Simulation summary

crystal; space group; case; method; remark; result
amorphous indium-gallium oxide (2:1 In:Ga); -; O atom (bonded to 4 In and 1 Ga at 1.93 to 2.56 Å), quenched structure 2, no defects; LAK on r²SCAN geometries; "such values missed their lab check; a learned potential made the glass; the sign means little, as η is near 1"; quadrupole coupling C_Q of ¹⁷O -0.74 MHz
the gas-phase dissociation GeO → Ge + O; -; -; ωB97M-V//ωB97X-D3(BJ); "not checked against measurements; an atom's spin-orbit lowering may be too small"; bond dissociation energy at 0 K 6.62 eV
clean (100) face of TiN versus amorphous Si3N4 carrying 4.3 NH2 and 4.3 NH groups per square nanometer; -; "initial uptake of bis(cyclopentadienyl)ruthenium after the inhibitor 3-hexyne (100 Pa; a full layer wherever it stays), precursor supplied at 10 Pa"; transition-state theory on r²SCAN+rVV10 (no better than guessing on published processes); "this method missed its lab check on sticking probabilities; first steps on ideal surfaces, not a film's selectivity; one patch of a glass that a learned potential made; the slab has a lower form; this approach missed its lab check on selectivity; uptake on TiN(100) is rough"; "log10 of the uptake rate on TiN(100) over that on Si3N4 (150 °C) -4.3; log10 of the uptake rate on TiN(100) over that on Si3N4 (250 °C) -3.3; log10 of the uptake rate on TiN(100) over that on Si3N4 (350 °C) -2.6"
cubic indium oxide; -; Mg atom occupying an In lattice site, indium site of C2 point symmetry, charge q = -1, scattering from mobile carriers omitted, [defect] = 1 × 10²⁶ m⁻³; PBEsol (partly with r²SCAN force constants) + T-matrix and Boltzmann transport; "the same calculation in r2SCAN missed its lab check on dopants that give free carriers; the defect's scattering is probably a little low"; "lattice thermal conductivity at 200 K 20.3 W/(m K); lattice thermal conductivity at 400 K 8.87 W/(m K); lattice thermal conductivity at 600 K 5.93 W/(m K)"
Ru(0001), with a quarter layer of O in hcp hollows (2×2); -; "N atom (in C2H6NSi; bonded to 2 C and Si) of reacted SiH3(NMe2) (split into C2H7NSi (on Ru) and 2 × H (on Ru)), coverage 0.99 per nm²"; r²SCAN+rVV10; other products may be lower; "shortest bond length N-C 1.45 Å; longest bond length N-C 1.46 Å; bond length N-Si 1.68 Å; height above the adsorbate-free surface's top heavy atom 2.3 Å"
O vacancy (V_O) in an MIM stack of amorphous HfO2 with TaN(001) electrodes, 4.8 more O atoms/nm²; -; d = 2.0 Å from the electrode's outermost plane, interface 1, 2 Hf + 1 Ta coordination, 8.0×10¹³ cm^-2; r2SCAN; "one site in one model; includes another atom's leaving its site; only metastable here; not checked against measurements"; "formation energy at the electrode's Fermi level (against O2 molecules) 4.79 eV; scavenging energy to move this site's O into the electrode (negative if favourable) (in a vacancy of N that the electrode already has) 2.88 eV; energy to move this site's O to the nearer interface (negative if favourable) 1.32 eV"
gaseous C2F3I⁺; -; doublet, cation of: trifluoroiodoethylene; ωB97X-D3(BJ); -; "lowest Hirshfeld spin population on one C atom 0.22; highest Hirshfeld spin population on one C atom 0.27; Hirshfeld spin population on the I atom 0.30"
monoclinic HfO2, space group P21/c, with Lu on 3.12% and Nb on 3.12% of cation sites; -; relaxed lattice parameters and positions (zero stress), one Hf30LuNbO64 SQS, no configurational averaging; HSE06 on r²SCAN+rVV10 geometries; not checked against measurements; "highest filled level relative to the polar Pca21 phase's (aligned at the anions) 0.03 eV; lowest empty level relative to the polar Pca21 phase's (aligned at the anions) -0.07 eV"
gaseous GeMeCl2; -; name: dichloro(methyl)germanium; binary-encounter-Bethe (BEB) theory on Hartree-Fock orbitals with an ωB97M-V threshold; not checked against measurements; "total electron-impact ionization cross section at 10 eV 0.143 Å²; total electron-impact ionization cross section at 12 eV 0.376 Å²; total electron-impact ionization cross section at 15 eV 1.68 Å²; total electron-impact ionization cross section at 20 eV 4.64 Å²; total electron-impact ionization cross section at 30 eV 8.65 Å²; total electron-impact ionization cross section at 50 eV 11.7 Å²"
trisilylamine adsorbed on β-Si3N4(0001) with 6.0 NH2 and 6.0 NH per nm²; -; undissociated, 0.67 molecules/nm²; r²SCAN+rVV10; -; "shortest nonbonded distance from adsorbate Si to surface N 3.00 Å; largest change in Si-N bond length on adsorption 0.022 Å; largest change in Si-H bond length on adsorption -0.012 Å"
surface step [Al(C2H5)(acac)]_ads → [Al(C2H5)]_ads + [acac]_ads on the Al/Sc-terminated (111) facet of Al3Sc; -; acac: acetylacetonate; harmonic transition-state theory on r²SCAN+rVV10//rev-vdW-DF2; "the same calculation in rev-vdW-DF2 missed its lab check on barriers; the saddle has no imaginary mode on a rigid slab"; "log10 of the forward rate constant in s⁻¹ (200 °C) 7.5; log10 of the forward rate constant in s⁻¹ (300 °C) 8.5; log10 of the forward rate constant in s⁻¹ (400 °C) 9.2; log10 of the backward rate constant in s⁻¹ (300 °C, per site at unit coverages) 7.9"
an isolated pair of neutral H and Li atoms; -; lowest electronic state found, relative to the separate atoms; scalar-relativistic Hartree-Fock; not checked against measurements; interaction energy (1.2 Å apart) -0.583 eV
isolated system of one neutral magnesium atom and one neutral calcium atom; -; lowest-energy spin-unrestricted solution found; scalar-relativistic r²SCAN; spin-contaminated, so the true ground state's may differ; "net number of unpaired spins (0.2 Å apart) 0.00; net number of unpaired spins (0.8 Å apart) 0.00; net number of unpaired spins (0.9 Å apart) 0.00; net number of unpaired spins (1 Å apart) 0.00; net number of unpaired spins (2.2 Å apart) 0.00"
Sn ad-cluster of 2 atoms on Mo(110); -; lowest-energy structure lying parallel to the surface; r²SCAN+rVV10; -; "shortest Sn-Sn distance within the cluster 2.95 Å; shortest distance to a surface Mo atom 2.75 Å; net Bader charge on the cluster -0.23 e; net Hirshfeld spin moment on the cluster 0.0 μB; adhesion energy against the free cluster frozen in this shape (positive if bound) 7.07 eV"
Y-substituted polar orthorhombic ZrO2 with Y on 6.25% of cation sites and 1.56% of the O sites vacant to compensate it; -; zero stress, one Zr30Y2O63 SQS supercell, coherent switching, oxygen moving across the cation planes, Pbcm pathway; r²SCAN+rVV10; -; "mean travel of the anions relative to the cations 0.720 Å; effective charge of an anion over its travel -2.01 e"
(2×1)-reconstructed silicon (100) surface with one bromine atom bonded to each dimer atom; -; recoil ejection of Br from the surface, primary knock-on atom Br in the topmost position, 1 Br–Si bond to the slab, directed along the normal toward vacuum, 1.18 nm² cell, 0 K; r²SCAN+rVV10 on r²SCAN geometries; the same calculation in r2SCAN missed its lab check on differences between elements' cohesive energies; frozen-atom removal energy (to take neutral Br far away with every atom frozen) 3.69 eV
zinc oxide; P6_3mc, No. 186; (0001) I3 (T2) stacking fault; LDA on r²SCAN geometries; -; step in an electron's potential energy across the fault (going towards the cation face) -0.144 eV
isolated system of one neutral cobalt atom and one neutral selenium atom; -; energetically most favorable electronic state identified; scalar-relativistic r²SCAN; -; highest occupied orbital energy (2 Å apart) -5.58 eV
decomposition Ir(CH2CHCH2)3* → Ir(CH2CHCH2)2(CH2CHCH)* + H* over Si-terminated IrSi(011), indexed with b < a < c; -; -; RPBE//rev-vdW-DF2; this method puts whole depositions too far uphill; reaction energy (each species adsorbed separately) -0.42 eV
gas-phase ion-pair formation e⁻ + C2F5CH=CH2 → C2F5⁻ + C2H3⁺ + e⁻; -; parent molecule: 3,3,4,4,4-pentafluoro-1-butene; PBE0-D3(BJ)//ωB97X-D3(BJ); not checked against measurements; thermochemical threshold energy at 0 K 11.42 eV
amorphous In-Ga-Zn oxide (In:Ga:Zn = 2:3:1); -; "Ga atom (with a share of the trapped electrons; neighbours O at 1.90, 1.93 and 1.98 Å; nearest metal Ga at 2.40 Å; 2.52 Å from the defect) at interstitial H (charge -1; as a hydroxyl; nearest metals Zn at 2.5 Å, Ga at 2.5 Å, Ga at 2.6 Å, Ga at 2.8 Å and Ga at 3.2 Å)"; r2SCAN; "such values missed their lab check; a learned potential made the glass; metals trap two of the electrons, and in HSE06 such forms are almost never as stable as charge +1"; "quadrupole coupling C_Q of ⁷¹Ga 38.4 MHz; field-gradient asymmetry η 0.43"
rocksalt MgO with 4 Mg replaced by Be in a supercell of 16 formula units; -; one quasi-random cell, (111) film at -1% biaxial strain, space group P1, pseudocubic axes a ≤ b ≤ c, single domain at 0 K and fixed strain; LDA; "the same calculation in r2SCAN+rVV10 missed its lab check; for one orientation of the dopants; r2SCAN+rVV10 misses the rise in permittivity seen in real (Be,Mg)O films"; "mean static permittivity 9.76; static permittivity normal to the film 9.05; static permittivity along a 9.98; static permittivity along b 9.32; static permittivity along c 9.97"
non-centrosymmetric orthorhombic ZrO2 (Pca2_1) with a cation-site Y fraction of 12.5%, a compensating O-site vacancy fraction of 3.12% and dopant clustering on adjacent sites; -; stress-free Zr28Y4O62 supercell, lowest-barrier unconstrained polarization reversal pathway found in 32 f.u.; r2SCAN; "not checked against measurements; the polar phase is strongly distorted"; switching barrier 48.4 meV per formula unit
the aqueous oxidation of the Ge-H bond of Ge(SiH3)2F-H (a cluster model of SiGe) by peracetic acid; -; 3 further explicit waters, etchant at 1 mol/L, an alternative to the lowest path found, one-step oxidation; r²SCAN-D4/SMD//B3LYP-D4; "this method missed its lab check; ωB97M-V's barriers for Ge and SiGe are far above those from measured etch rates"; Gibbs energy barrier at 25 °C (largest rise from the reactants or any minimum reached first) 64.3 kJ/mol
amorphous InGaZnO4 of low density (5.24 g/cm³); -; "O atom (bonded to 2 In and 1 Zn; 3.25 Å from the defect) at an O vacancy (charge 0; the missing O was bonded to 2 Ga and 1 Zn; nearest metals Zn at 1.5 Å, Ga at 1.5 Å, Ga at 2.6 Å, In at 3.3 Å and In at 3.8 Å)"; r2SCAN; "such values missed their lab check; a learned potential made the glass; includes a lasting rearrangement of the glass"; "quadrupole coupling C_Q of ¹⁷O 3.61 MHz; field-gradient asymmetry η 0.52"
rutile SnO2; P42/mnm; Zn on Sn's site next to a vacancy of O, charge 0; r2SCAN; such values missed their lab check; "initial-state O 1s binding-energy shift from the perfect crystal (one atom 3.8 Å from the defect's centre) 0.47 eV; initial-state O 1s binding-energy shift from the perfect crystal (one atom 3.9 Å from the defect's centre) 0.45 eV; initial-state O 1s binding-energy shift from the perfect crystal (one atom 4.1 Å from the defect's centre) 0.17 eV"
clean (110) surface of tungsten; -; "Mo(CO)6 adsorbed on a full inhibitor layer of 1,3-dimethylimidazol-2-ylidene (bound by IMe → C5H7N2* + ½ H2; 3.4 per nm²), less one molecule per cell,, 1.48 nm² supercell"; transition-state theory on optB88-vdW//r²SCAN+rVV10; "not checked against measurements; the adsorbed molecule has taken so much charge that it has all but reacted; with estimated vibrations"; "Arrhenius activation energy of molecular desorption (250 °C) 3.57 eV; log10 of the rate constant of molecular desorption in s⁻¹ (150 °C) -23.0; log10 of the rate constant of molecular desorption in s⁻¹ (250 °C) -14.9; log10 of the rate constant of molecular desorption in s⁻¹ (350 °C) -9.4"
gaseous SiCpMe2⁺; -; singlet, cation of: (cyclopentadienyl)dimethylsilicon; ωB97X-D3(BJ); -; "Hirshfeld charge on the Si atom 0.54 e; Hirshfeld charge on the cyclopentadienyl ligand 0.38 e; Hirshfeld charge on each methyl ligand 0.04 e"
OH-terminated amorphous SiO2 (4.1 OH nm⁻²); -; "HfI4 adsorbed on a full inhibitor layer of butylphosphonic acid (bound by BuPO3H2 + OH* → PC4H10O3* + H2O; 3.4 per nm²), less one molecule per cell,, 1.45 nm² slab cell, gas phase at 10 Pa"; transition-state theory on optB88-vdW//r²SCAN+rVV10; "not checked against measurements; one patch of a glass that a learned potential made; the slab has a lower form; with estimated vibrations"; log10 of the equilibrium fractional coverage by the intact molecule, ignoring reactions (250 °C) 0.0
reaction SiF2I(g) + e⁻ → SiF2⁺(g) + I(g) + 2e⁻; -; -; B2GP-PLYP-D3(BJ)//ωB97X-D3(BJ); not checked against measurements; thermochemical threshold energy at 0 K 11.83 eV
gaseous InMe2(NMe2); -; name: (dimethylamido)dimethylindium; CCSD(T)//ωB97X-D3(BJ); not checked against measurements; "vertical ionization energy 7.57 eV; adiabatic ionization energy 7.07 eV; adiabatic electron affinity 0.33 eV; anion vertical detachment energy 1.05 eV"
hydrogenated amorphous carbon with 36 atomic percent hydrogen (simulated as C96H54); -; one He atom, saddle-point configuration in one cell's bottleneck window, ringed by 23 C atoms, centered 1.66 Å from the nearest glass atom before guest insertion, minimum guest–host separation 1.74 Å (He–H); r²SCAN+rVV10; the glass is a bond-switching model; "harmonic wavenumber of the guest with the glass held still (highest mode) 560 cm-1; harmonic wavenumber of the guest with the glass held still (2nd highest mode) 400 cm-1"